First-principles data

pristine TiN(100), reaction [C6H5N]H* + InCp → [C6H5N]In* + CpH (InCp = (cyclopentadienyl)indium) at a full inhibitor layer of aniline (bound by aniline → C6H6N* + ½ H2; 4.5 per nm²), less one molecule per cell,, 1.78 nm² cell, gas at 10 Pa; transition-state theory on r2SCAN+rVV10 (remark: not checked against measurements; its electronic state is in doubt; with estimated vibrations); common logarithm of the net per-site reaction rate in s⁻¹ at 150 °C, competition from other reactions ignored -9.9; common logarithm of the net per-site reaction rate in s⁻¹ at 250 °C, competition from other reactions ignored -7.9; common logarithm of the net per-site reaction rate in s⁻¹ at 350 °C, competition from other reactions ignored -6.6
bare W(110) slab, tricarbonyl(cycloheptatriene)molybdenum adsorbed on a full inhibitor layer of butylphosphonic acid (bound by BuPO3H2 → PC4H10O3* + ½ H2; 5.4 per nm²), 1.48 nm² cell; r2SCAN+rVV10; minimum distance between hydrogen atoms of the molecule and hydrogen atoms of the inhibitors 2.23 Å; Δz of the precursor's Mo from the undisturbed layer's top heavy atom, positive above it 2.3 Å; total Bader charge of the adsorbed molecule -0.26 e
bare Ru(0001) slab, reaction [C8H17S]* + HfCl4 → Cl* + [C8H17S]HfCl3 at a full inhibitor layer of 1-octanethiol (bound by OctSH → C8H17S* + ½ H2; 5.7 per nm²), less one molecule per cell,, 1.57 nm² cell, gas at 10 Pa; transition-state theory on r2SCAN+rVV10 (remark: not checked against measurements; from a constrained structure, not a true saddle; the products lie above the transition state; the reference layer relaxed to a lower form; the top may be a constrained point on the way into the layer; with estimated vibrations); common logarithm of the net per-site reaction rate in s⁻¹ at 150 °C, competition from other reactions ignored -20.3; common logarithm of the net per-site reaction rate in s⁻¹ at 250 °C, competition from other reactions ignored -15.1; common logarithm of the net per-site reaction rate in s⁻¹ at 350 °C, competition from other reactions ignored -11.6
amorphous HfO2 surface with an OH density of 6.7 nm⁻², reaction C2F3O2* + H2O → CF3COOH + OH* at a full inhibitor layer of CF3COOH (bound by CF3COOH + OH* → C2O2F3* + H2O; 4.2 per nm²), 1.19 nm² cell; HSE06-D3(BJ)//r2SCAN+rVV10 (remark: r2SCAN+rVV10 missed its lab check on layers' densities and losses; a higher saddle may lie on the way; one patch of a glass that a learned potential made); activation barrier from the adsorbed state 1.67 eV; E_TS − E(separated reactants) 0.54 eV
bare Cu(111) slab, reaction Ru(tmm)(CO)3 → Ru(tmm)(CO)2* + CO* (Ru(tmm)(CO)3 = tricarbonyl(trimethylenemethane)ruthenium) at a full inhibitor layer of isopropanol (bound by iPrOH → C3H7O* + ½ H2; 3.4 per nm²), 1.48 nm² cell; optB88-vdW//r2SCAN+rVV10 (remark: not checked against measurements; the inhibitors move aside, over an unknown barrier); adsorbed-product state energy with respect to the isolated reactants 0.72 eV
amorphous SiO2 with 4.1 OH per nm², reaction O-H* + AlH3(NMe3) → O-AlH2(NMe3)* + H2 (AlH3(NMe3) = trihydrido(trimethylamine)aluminium) at a full inhibitor layer of (dimethylamino)trimethylsilane (bound by SiMe3(NMe2) + H* → SiC3H9* + C2H7N; 2.8 per nm²), 1.45 nm² cell; r2SCAN+rVV10 (remark: not checked against measurements; one patch of a glass that a learned potential made; the slab has a lower form); E_TS − E(separated reactants) 0.72 eV; activation barrier from the adsorbed state 1.15 eV; ΔE_TS, inhibited minus uninhibited surface, each at its best site 1.47 eV; adsorbed-product state energy with respect to the isolated reactants -0.84 eV; overall reaction energy, separated reactants to separated products -0.75 eV